Simulation summary

formula, system, functional, shortest bond length Mo-Mo [Å], longest bond length Mo-Mo [Å], bond length Mo-N (to the adsorbate) [Å]
bare Mo(110) surface, "surface Mo atom (bonded to 10 Mo, and to N of the adsorbate; 0.1 Å above the adsorbate-free surface's top heavy atom) beside intact adsorbed BuNH2, θ = 0.89 nm⁻²", r2SCAN+rVV10, 2.73, 3.17, 2.31